Formula  Symmetry  Case  Method  Remark  Result
Sn4PdPt  P4/mmm  -  TM  doubtful: it includes the strain energy of another functional's geometry  heat of formation -0.47 eV/atom
ZnLiNaTe2  I-4m2  -  GGA-PBEsol  doubtful  reciprocal of the direction-averaged inverse hole effective mass 0.507 m_0
IrNi11  P-62m  -  SevenNet-l3i5 (machine-learned potential)  -  Hill-averaged shear modulus G_H 81.19 GPa; polycrystalline Young's modulus (Hill) 218.6 GPa; c11 356.2 GPa; c12 198.1 GPa; c13 156.1 GPa; c33 403.1 GPa
C8H12O4  P-1  8 GPa  rVV10  -  electron band mass 2.76 m_0